Calculated properties

Within optB88-vdW//rev-vdW-DF2, the step cyclo[CH(SiI₂)CHCHCHCH]* → (C5H5)* + SiI₂* on Ni/Si-terminated NiSi(010) (axes b < a < c) (remark: not checked against measurements; a bond is so stretched that an adsorbate may be little more than its pieces) is found to have a reaction energy with each species adsorbed separately of -0.22 eV.